Al2Ga5 [C2/c] by DFT (r2SCAN) -> plasma energy 8.53 eV, root mean square (RMS) electron velocity on the Fermi surface 11.6 ×10⁵ m/s, resistivity–mean free path product (ρλ) 8.43 ×10⁻¹⁶ Ω m², smallest intraband plasma frequency 7.41 eV, largest principal plasma frequency 9.32 eV, ρλ product along the best axis 7.24 ×10⁻¹⁶ Ω m²
La3FeSiS7 [P63] by DFT (r2SCAN) -> mean Fe spin moment together with the spin it induces in its surroundings 2.94 Bohr magnetons
PuAcRb2S4 [P2/m] by r²SCAN+rVV10 -> magnetic moment 0.62 μB/atom
GaMgScY [F-43m] by DFT (r2SCAN) -> L* 79, CIELAB a* 2, b* coordinate in CIELAB colour space 1, CIELAB chroma C* 2